Calculated properties

1. KCaScF6 [P-6]: GGA-PBEsol bulk modulus 86 GPa
2. LaPdGe2Si [I4mm], -1% isotropic strain within the (100) plane: MS2 density of states within about 0.2 eV of the Fermi level 0.270 states/eV per atom
3. La2CaNi2 [Cmmm]: GGA-PBEsol longitudinal speed of sound in a polycrystal 3.311 km/s, transverse speed of sound in a polycrystal 1.628 km/s, elastic Debye temperature 185.1 K
4. In3GaAl2N6 [P3m1]: PET-MAD-S 1.6+D3(BJ) (machine-learned potential) volume 12.9 Å³/atom
5. montroydite (HgO) [Pnma]: LDA (remark: without LO-TO splitting) highest zone-center phonon frequency 578 cm-1
6. Mg3Cu2In [P4/mmm]: r²SCAN resistivity from phonons at 300 K (in the basal plane) 5.434 μΩ cm, resistivity from phonons at 300 K (along c) 7.125 μΩ cm, electron-phonon coupling constant λ 0.323, electrons' mean free path at 300 K 17.24 nm
7. Ti5Fe [P4/mmm]: LDA density of states within about 0.2 eV of the Fermi level 1.165 states/eV per atom
8. Cd2MnO3 [P6_3mc]: r²SCAN (remark: not the ground state) density of states within about 0.4 eV of the Fermi level 0.096 states/eV per atom, spin polarisation near the Fermi level 65.32 %
9. Ag3TaTe4 [P-43m]: GGA-PBEsol static dielectric constant 8.0
10. La3GaO [P4/mmm]: vdW-DF-cx formation energy -1.43 eV/atom
11. Sc4Nb4SnGe3 [I4mm]: PBEsol+DMFT largest lasting moment of a d shell in the paramagnet 0.090 μB, largest instantaneous moment of a d shell 1.727 μB, mass enhancement of the quasiparticles 1.035
12. SnTe [Pnma], at 2 GPa: rVV10 (remark: without LO-TO splitting) highest zone-center phonon frequency 135 cm-1